[HSE (32% exact exchange)] Al44Ga4N48:C: formation energy relative to the unstrained binary compounds = 3 meV per cation
[HSE (32% exact exchange)] Se in Al48N48 at +1% strain: formation energy relative to the unstrained binary compounds = -2 meV per cation
[HSE (32% exact exchange)] Al12Ga36N48:Sn: formation energy relative to the unstrained binary compounds = 6 meV per cation
[HSE (32% exact exchange)] Al35Ga10In3N48:Ge: formation energy relative to the unstrained binary compounds = 43 meV per cation